crystal  symmetry  case  method  remark  result
FrAgF5  C2/m  neutral Cu interstitial, 28-atom cell  GGA-PBEsol  -  DOS within ~0.4 eV of E_F 0.271 states/eV per atom
Zr3VO  Cmcm  -  HSE06 hybrid DFT  -  computed electronic band gap 0.00 eV
Zr₂Rh₂In  P4/mbm, No. 127  neutral In interstitial, 30-atom cell  HSE12  -  DOS within ~0.4 eV of E_F 0.454 states/eV per atom
Zr₆Si₂O₁₅F  Cm, No. 8  far pair  GW (G0W0@r2SCAN)  doubtful: the cells may differ in a second way, such as a distortion that only some of them made, so their differences needn't come from the stated change  computed largest gap near E_F 3.860 eV; computed occupied-unoccupied gap 0.955 eV
RhPd  P3̄m1, No. 164  (101̄1) face, 9.1 Å film  r2SCAN meta-GGA  -  DOS within ~0.2 eV of E_F 1.771 states/eV per atom
Co₂AlSi  P2₁, No. 4  -  GGA-PBEsol  -  computed electronic band gap 0.00 eV
rock salt neptunium monosulfide  -  (001) face, 8.1 Å film  r2SCAN meta-GGA  -  magnetic moment per atom 2.09 μB per atom
Ta₄Co₅  I4/mmm, No. 139  (100) face, 4.0 Å film  SevenNet-0 (machine-learned potential)  -  surface formation energy 2.90 J m-2
wurtz-stannite Cu₂HgSiS₄  -  Si-site Nb, 1 in 4  r2SCAN+rVV10  doubtful: it includes the strain energy of another functional's geometry  ΔE_sub 0.03 eV
PbCl2F  I4/mmm  -  GGA-PBEsol  -  average volume per atom 31.7 Å³ per atom
Gd₂OS₂  P2₁/c, No. 14  (110) face, 10.6 Å film  HSE06 hybrid DFT  -  magnetic moment per atom 2.80 μB per atom
Fe₃Pt₂Ni₃  Pmmm, No. 47  -  r2SCAN meta-GGA  -  DOS within ~0.4 eV of E_F 0.578 states/eV per atom; spin polarization P close to the Fermi level -54.04 %; largest atomic spin magnetic moment 3.318 μB